HSE03 predicts that a (10$\bar{1}$0) slab of In$_{2}$Rh$_{3}$Mg (space group P$\bar{3}$m1, trigonal) (3.9 Å film) (remark: doubtful: it includes the strain energy of another functional's geometry) has a surface energy of 1.84 J/m2.

PET-OMAD-S (machine-learned potential) gives a (100) slab of Ti$_{2}$TaSi$_{3}$ (space group P2/m, monoclinic) (11.2 Å film) a surface energy of 1.87 J/m2.

DFT (r2SCAN) predicts that a (100) slab of Rb$_{4}$FrH$_{5}$ (space group Immm, orthorhombic) (4.2 Å film) has a surface energy of 0.22 J/m2.

PET-MAD-S 1.6 (machine-learned potential) predicts that a (111) slab of In$_{2}$Mg$_{6}$N (space group Fm$\bar{3}$m, cubic) (10.2 Å film) has a surface energy of 0.64 J/m2.

PET-OMat-S (machine-learned potential) predicts that a (11$\bar{2}$0) slab of AlCu$_{6}$ (space group R$\bar{3}$m, rhombohedral) (6.5 Å film) has a surface energy of 1.49 J/m2.

DFT (r2SCAN) gives the (11-20) surface of SrAgP (space group P63/mmc) (8.7 Å film) a surface energy of 0.94 J/m2.

DFT (r2SCAN) predicts that a (100) slab of Pd$_{8}$MnV$_{2}$ (space group C2/m, monoclinic) (13.2 Å film) has a surface energy of 2.03 J/m2.

SG4 gives a (001) slab of Nb$_{2}$TaO$_{6}$ (space group P4$_{2}$/mnm, tetragonal) (17.5 Å film) (remark: doubtful: it includes the strain energy of another functional's geometry) a surface energy of 1.19 J/m2.

SevenNet-0 (machine-learned potential) predicts that a (100) slab of Rh$_{2}$CaGeP (space group I4mm, tetragonal) (4.0 Å film) has a surface energy of 1.13 J/m2.

optB88-vdW predicts that the (110) surface of Rb2SiF6 (space group Fm-3m) (5.9 Å film) (remark: doubtful: it includes the strain energy of another functional's geometry) has a surface energy of 0.35 J/m2.

hybrid DFT (HSE06) gives the (11-20) surface of CoAgCu2 (space group R3m) (5.2 Å film) (remark: doubtful: it includes the strain energy of another functional's geometry) a surface energy of 1.10 J/m2.

hybrid DFT (HSE06) gives the (001) surface of HfGe (space group Cmcm) (9.6 Å film) (remark: doubtful: it includes the strain energy of another functional's geometry) a surface energy of 1.50 J/m2.